DFT results

## Bi2GeO5 in Cmc2_1, element: O, face: (3 1 0)
r²SCAN+rVV10 results
surface V_O formation energy: 1.76 eV

## CaMnGe2O6 in C2/c
r²SCAN+U results
surface V_O formation energy: 3.13 eV

## HfSi2O6 in C2/c
r²SCAN results
surface V_O formation energy: 6.09 eV

## CaZnGeO4 in Pnma
r²SCAN+U results
surface V_O formation energy: 3.46 eV

## BaVSi2O7 in Cmcm
r²SCAN+U results
surface V_O formation energy: 6.02 eV

## orthorhombic Cr2Mo3O12 in Pbcn
r²SCAN+U results
surface V_O formation energy: 3.78 eV

## Ag2ZnP2O7 in P42/mnm
r²SCAN results
surface V_O formation energy: 3.40 eV

## tetragonal LaVO4 in I41/amd
r²SCAN results
surface V_O formation energy: 4.96 eV

## In3VO6 in Ia-3, element: O
r²SCAN+U results
surface V_O formation energy: 3.58 eV

## La3VO6 in Cmc2_1
r²SCAN+U results
surface V_O formation energy: 5.89 eV

## ZnWO4 in P2/c
r²SCAN results
surface V_O formation energy: 4.78 eV

## Cs2CoO3 in Cmce, element: O
r²SCAN+U results
surface V_O formation energy: 1.44 eV